Simulation summary

Within AM05, Ta2IrCo3Ni2 (Cmmm, orthorhombic) is found to have a magnetic moment of 0.18 μB/atom. Ca2CeIr (Cmcm, orthorhombic) was studied in HSE06, where its magnetic moment equals 0.26 μB/atom.